[DFT-r2SCAN] CuGaCr4Se8 in F-43m: rms vibrational amplitude of copper along a single axis at T = 298 K = 0.104 Å, rms vibrational amplitude of gallium along a single axis at T = 298 K = 0.085 Å, rms vibrational amplitude of chromium along a single axis at T = 298 K = 0.080 Å, rms vibrational amplitude of selenium along a single axis at T = 298 K = 0.082 Å
[DFT-r2SCAN] Al1 Fe1 Gd3 S7 in P63: rms vibrational amplitude of gadolinium along a single axis at T = 298 K = 0.095 Å, rms vibrational amplitude of iron along a single axis at T = 298 K = 0.111 Å, rms vibrational amplitude of aluminum along a single axis at T = 298 K = 0.089 Å, rms vibrational amplitude of sulfur along a single axis at T = 298 K = 0.092 Å
[DFT-r2SCAN] arsenopyrite-type RuSbTe: rms vibrational amplitude of ruthenium along a single axis at T = 298 K = 0.057 Å, rms vibrational amplitude of antimony along a single axis at T = 298 K = 0.065 Å, rms vibrational amplitude of tellurium along a single axis at T = 298 K = 0.062 Å
[DFT-r2SCAN] post-perovskite CaRhO3: rms vibrational amplitude of calcium along a single axis at T = 298 K = 0.075 Å, rms vibrational amplitude of rhodium along a single axis at T = 298 K = 0.052 Å, rms vibrational amplitude of oxygen along a single axis at T = 298 K = 0.071 Å
[DFT-r2SCAN] Ba1 O9 Si3 Ti1 in P-6c2: rms vibrational amplitude of barium along a single axis at T = 298 K = 0.108 Å, rms vibrational amplitude of titanium along a single axis at T = 298 K = 0.067 Å, rms vibrational amplitude of silicon along a single axis at T = 298 K = 0.065 Å, rms vibrational amplitude of oxygen along a single axis at T = 298 K = 0.093 Å
[r2SCAN+rVV10] Cr1 Cu2 S4 in P-42m: rms vibrational amplitude of copper along a single axis at T = 298 K = 0.119 Å, rms vibrational amplitude of chromium along a single axis at T = 298 K = 0.090 Å, rms vibrational amplitude of sulfur along a single axis at T = 298 K = 0.112 Å
[DFT-r2SCAN] Gd1 Ge1 Ti1 in I4/mmm: rms vibrational amplitude of gadolinium along a single axis at T = 298 K = 0.076 Å, rms vibrational amplitude of titanium along a single axis at T = 298 K = 0.081 Å, rms vibrational amplitude of germanium along a single axis at T = 298 K = 0.076 Å
[DFT-r2SCAN] Bi1 Cu1 O3 in P21/c: rms vibrational amplitude of bismuth along a single axis at T = 298 K = 0.091 Å, rms vibrational amplitude of copper along a single axis at T = 298 K = 0.087 Å, rms vibrational amplitude of oxygen along a single axis at T = 298 K = 0.101 Å
[DFT-r2SCAN] LiAsF6·H2O in Imma: rms vibrational amplitude of lithium along a single axis at T = 298 K = 0.145 Å, rms vibrational amplitude of hydrogen along a single axis at T = 298 K = 0.208 Å, rms vibrational amplitude of arsenic along a single axis at T = 298 K = 0.108 Å, rms vibrational amplitude of oxygen along a single axis at T = 298 K = 0.134 Å, rms vibrational amplitude of fluorine along a single axis at T = 298 K = 0.156 Å
[DFT-r2SCAN] Br4 Li2 Mg1 in Cmmm: rms vibrational amplitude of lithium along a single axis at T = 298 K = 0.192 Å, rms vibrational amplitude of magnesium along a single axis at T = 298 K = 0.129 Å, rms vibrational amplitude of bromine along a single axis at T = 298 K = 0.127 Å
[DFT-r2SCAN] Ag2 Al2 S3 Se1 in C2: rms vibrational amplitude of silver along a single axis at T = 298 K = 0.170 Å, rms vibrational amplitude of aluminum along a single axis at T = 298 K = 0.104 Å, rms vibrational amplitude of selenium along a single axis at T = 298 K = 0.116 Å, rms vibrational amplitude of sulfur along a single axis at T = 298 K = 0.114 Å
[r2SCAN+rVV10] Ga2 Mg1 Te4 in I-42m: rms vibrational amplitude of magnesium along a single axis at T = 298 K = 0.132 Å, rms vibrational amplitude of gallium along a single axis at T = 298 K = 0.121 Å, rms vibrational amplitude of tellurium along a single axis at T = 298 K = 0.118 Å
[r2SCAN+U] Li6CoCl8 Suzuki phase: rms vibrational amplitude of lithium along a single axis at T = 298 K = 0.165 Å, rms vibrational amplitude of cobalt along a single axis at T = 298 K = 0.110 Å, rms vibrational amplitude of chlorine along a single axis at T = 298 K = 0.117 Å
[r2SCAN+rVV10] RbBi2Br7 in P-1: rms vibrational amplitude of rubidium along a single axis at T = 298 K = 0.266 Å, rms vibrational amplitude of bismuth along a single axis at T = 298 K = 0.165 Å, rms vibrational amplitude of bromine along a single axis at T = 298 K = 0.203 Å
[DFT-r2SCAN] Hg1 Ho2 O4 in C2/m: rms vibrational amplitude of holmium along a single axis at T = 298 K = 0.066 Å, rms vibrational amplitude of mercury along a single axis at T = 298 K = 0.086 Å, rms vibrational amplitude of oxygen along a single axis at T = 298 K = 0.081 Å
[r2SCAN+U] Cs2 F4 V1 in I4/mmm: rms vibrational amplitude of cesium along a single axis at T = 298 K = 0.120 Å, rms vibrational amplitude of vanadium along a single axis at T = 298 K = 0.089 Å, rms vibrational amplitude of fluorine along a single axis at T = 298 K = 0.122 Å
[DFT-r2SCAN] Ca2 O5 Te1 in C2/c: rms vibrational amplitude of calcium along a single axis at T = 298 K = 0.079 Å, rms vibrational amplitude of tellurium along a single axis at T = 298 K = 0.055 Å, rms vibrational amplitude of oxygen along a single axis at T = 298 K = 0.086 Å
[r2SCAN+rVV10] Cu(OH)F in P21/c: rms vibrational amplitude of copper along a single axis at T = 298 K = 0.092 Å, rms vibrational amplitude of oxygen along a single axis at T = 298 K = 0.094 Å, rms vibrational amplitude of hydrogen along a single axis at T = 298 K = 0.145 Å, rms vibrational amplitude of fluorine along a single axis at T = 298 K = 0.113 Å
[r2SCAN+U] F2 Ge1 O4 V2 in Pnma: rms vibrational amplitude of germanium along a single axis at T = 298 K = 0.060 Å, rms vibrational amplitude of vanadium along a single axis at T = 298 K = 0.064 Å, rms vibrational amplitude of oxygen along a single axis at T = 298 K = 0.076 Å, rms vibrational amplitude of fluorine along a single axis at T = 298 K = 0.099 Å
[DFT-r2SCAN] Al1 Be1 Ga1 Se4 in I-4: rms vibrational amplitude of beryllium along a single axis at T = 298 K = 0.106 Å, rms vibrational amplitude of gallium along a single axis at T = 298 K = 0.094 Å, rms vibrational amplitude of aluminum along a single axis at T = 298 K = 0.093 Å, rms vibrational amplitude of selenium along a single axis at T = 298 K = 0.093 Å
[r2SCAN+rVV10] Mo1 S4 W1 in P-6m2: rms vibrational amplitude of tungsten along a single axis at T = 298 K = 0.062 Å, rms vibrational amplitude of molybdenum along a single axis at T = 298 K = 0.064 Å, rms vibrational amplitude of sulfur along a single axis at T = 298 K = 0.074 Å
[DFT-r2SCAN] γ-AlH3: rms vibrational amplitude of aluminum along a single axis at T = 298 K = 0.091 Å, rms vibrational amplitude of hydrogen along a single axis at T = 298 K = 0.168 Å
[r2SCAN+U] Fe1 O4 Rh1 Zn1 in Imma: rms vibrational amplitude of zinc along a single axis at T = 298 K = 0.075 Å, rms vibrational amplitude of iron along a single axis at T = 298 K = 0.071 Å, rms vibrational amplitude of rhodium along a single axis at T = 298 K = 0.055 Å, rms vibrational amplitude of oxygen along a single axis at T = 298 K = 0.071 Å
[r2SCAN+U] Al2 Fe1 O8 Te1 in Cmmm: rms vibrational amplitude of iron along a single axis at T = 298 K = 0.046 Å, rms vibrational amplitude of aluminum along a single axis at T = 298 K = 0.057 Å, rms vibrational amplitude of tellurium along a single axis at T = 298 K = 0.044 Å, rms vibrational amplitude of oxygen along a single axis at T = 298 K = 0.063 Å